Calculated properties

Formula & Case & Theory & Kinetic energy of the MoF along the normal (at 14.59 fs) [eV] & Kinetic energy of the MoF along the normal (at 30.01 fs) [eV] & Kinetic energy of the MoF along the normal (at 47.19 fs) [eV] & Kinetic energy of the MoF along the normal (at 65.82 fs) [eV] & Kinetic energy of the MoF along the normal (at 90.7 fs) [eV] & Kinetic energy of the MoF along the normal (at 120.12 fs) [eV] \\
\hline
initially clean Mo(110) surface with F at a coverage of 7.2 × 10¹⁴ cm⁻² & recoil ejection of MoF from the surface, MoF with its shared ligands kicked outward normal to the surface, its Mo bonded to 10 surface Mo and 1 surface F atoms, its F atoms making 2 bonds to surface Mo, Mo 1.40 Å under the uppermost atom, 0.84 nm², 0 K, one run at 9.206 eV recoil & r2SCAN molecular dynamics & 7.62 & 5.44 & 4.17 & 3.17 & 2.06 & 1.30 \\